## a-InGaO (In:Ga = 1:5), Ga atom (bonded to 4 O; 3.19 Å from the defect) at an O vacancy with one H 2.2 Å away (charge -1; as H on metal; the missing O was bonded to 3 Ga; the metals nearest to the vacant site are Ga at 1.5 Å, Ga at 1.6 Å, Ga at 2.2 Å, In at 3.2 Å and Ga at 3.4 Å)
r2SCAN meta-GGA results
remark: not checked against measurements; a learned potential made the glass; metals trap two of the electrons, and in HSE06 such forms are almost never as stable as charge +1; without the cell's charged background, about 0.2 eV higher per unit of positive charge; with the core hole its sign may differ
initial-state Ga 1s binding-energy shift (relative to its element's mean in the defect-free film): -0.21 eV
initial-state Ga 1s binding-energy shift (relative to the same atom without the defect): -0.11 eV

## a-GaZnO (Ga:Zn = 5:1), Ga atom (neighbours O at 1.81, 1.85, 1.85 and 1.94 Å; nearest metal Ga at 2.83 Å; 2.6 Å from the defect) at interstitial H (charge +1; as a hydroxyl; nearest metals Ga at 2.5 Å, Ga at 2.6 Å, Ga at 3.1 Å, Ga at 3.4 Å and Ga at 3.5 Å)
r2SCAN meta-GGA results
remark: not checked against measurements; a learned potential made the glass; without the cell's charged background, about 0.2 eV higher per unit of positive charge; with the core hole its sign may differ
initial-state Ga 1s binding-energy shift (relative to its element's mean in the defect-free film): 0.41 eV
initial-state Ga 1s binding-energy shift (relative to the same atom without the defect): 0.77 eV

## a-InGaO (In:Ga = 1:2), Ga atom (neighbours O at 1.83, 1.83 and 1.84 Å; H at 1.68 Å; nearest metal Ga at 3.00 Å; 1.68 Å from the defect) at an O vacancy holding two H (charge +2; as one H on metal and a hydroxyl; the missing O was bonded to 3 Ga; nearest metals Ga at 2.0 Å, Ga at 2.1 Å, Ga at 2.3 Å, Ga at 2.8 Å and Ga at 3.1 Å)
r2SCAN meta-GGA results
remark: not checked against measurements; a learned potential made the glass; without the cell's charged background, about 0.2 eV higher per unit of positive charge; with the core hole its sign may differ
initial-state Ga 1s binding-energy shift (relative to its element's mean in the defect-free film): 0.54 eV
initial-state Ga 1s binding-energy shift (relative to the same atom without the defect): 0.39 eV

## Ga2O3 with an amorphous structure, Ga atom (bonded to 4 O; 3.77 Å from the defect) at an O vacancy with one H 2.5 Å away (charge -1; as H on metal; the missing O was bonded to 3 Ga; the metals nearest to the vacant site are Ga at 1.1 Å, Ga at 1.6 Å, Ga at 2.5 Å, Ga at 3.1 Å and Ga at 3.4 Å)
r2SCAN meta-GGA results
remark: not checked against measurements; a learned potential made the glass; metals trap two of the electrons; without the cell's charged background, about 0.2 eV higher per unit of positive charge; with the core hole its sign may differ
initial-state Ga 1s binding-energy shift (relative to its element's mean in the defect-free film): -0.14 eV
initial-state Ga 1s binding-energy shift (relative to the same atom without the defect): -0.09 eV